First-principles data

compound	space group	method	result
CeLiOS	P4/nmm, #129	r2SCAN meta-GGA	hole effective mass along the c axis 34 mₑ
SnFe3Li2O8	Cc, #9	r²SCAN+U	effective hole mass 4° away from the [101] direction 1.6 mₑ; hole effective mass along [010] 2.6 mₑ; effective hole mass 23° away from the [10−1] direction 6.2 mₑ
CdPmTlCl6	P-31c, #163	r²SCAN+rVV10	hole eff. mass (ab plane) 1.8 mₑ; hole effective mass along the c axis 0.95 mₑ
KCsPo2	P-6m2, #187	r²SCAN+rVV10	hole eff. mass (ab plane) 3.0 mₑ; hole effective mass along the c axis 0.76 mₑ
C5H7Br2ClN2O	P21/c	r²SCAN+rVV10	effective mass of holes in the a direction 1.4 mₑ; effective hole mass along the ab-plane normal 2.2 mₑ; hole effective mass along [010] 47 mₑ
FrSn2Cl5	I4/mcm	r²SCAN+rVV10	hole eff. mass (ab plane) 2.5 mₑ; hole effective mass along the c axis 8.5 mₑ
ZrNa2PoO6	R-3, #148	r2SCAN meta-GGA	hole eff. mass (ab plane) 4.7 mₑ; hole effective mass along the c axis 2.4 mₑ
Rb4AuHCl2	P2/m	r²SCAN+rVV10	hole effective mass along [010] 4.1 mₑ; hole effective mass at 10° from the c axis 30 mₑ
MnBaS3	P63/mmc, #194	r2SCAN meta-GGA	hole eff. mass (ab plane) 0.61 mₑ; hole effective mass along the c axis 1.2 mₑ
PbB4O7 (lead tetraborate)	Pmn21, #31	r2SCAN meta-GGA	effective mass of holes in the a direction 1.5 mₑ; hole effective mass along [010] 2.1 mₑ; hole effective mass along the c axis 2.5 mₑ
AlSbO3	P212121, #19	r²SCAN+rVV10	hole effective mass along [010] 3.1 mₑ; hole effective mass along the c axis 4.6 mₑ; effective mass of holes in the a direction 19 mₑ
GaRbH2AsO4F3	C2/c, #15	r2SCAN meta-GGA	mh* (6° from a) 11 mₑ; hole effective mass along [010] 15 mₑ; effective hole mass along a direction tilted 6° from the normal to the a–b plane 18 mₑ